{"compound": "rhombohedral ordered MnS0.5Se0.5", "space_group": "R-3m", "system": "neutral sulfur-on-selenium antisite (S_Se), 28-atom cell", "method": "DFT (PBEsol)", "total magnetization of the cell [μ_B]": 0.000, "largest atomic spin magnetic moment [μ_B]": 4.050}
{"compound": "TaVO4", "space_group": "Cmmm", "system": "(100) surface, 9.8 Å film", "method": "DFT (PBEsol)", "surface energy γ [J m-2]": 1.16}